First-principles data

Within LAK on r²SCAN geometries, an O atom (bonded to 2 In and 1 Zn; 3.32 Å from the defect) at an O vacancy (charge +2; the missing O was bonded to 2 In and 1 Ga; nearest metals In at 2.0 Å, In at 2.2 Å, Ga at 2.3 Å, In at 3.6 Å and Zn at 3.8 Å) in amorphous 10:1:1 indium-gallium-zinc oxide (remark: such values missed their lab check; a learned potential made the glass; includes a lasting rearrangement of the glass) is found to have a quadrupole coupling C_Q of ¹⁷O of 4.83 MHz.

the elementary step Mo(OH)Cl₄* + H* → MoCl₄* + H₂O* on Mo(111) was studied in rev-vdW-DF2 (remark: this method puts whole depositions too far uphill), where its reaction energy (each species adsorbed separately) equals 1.21 eV.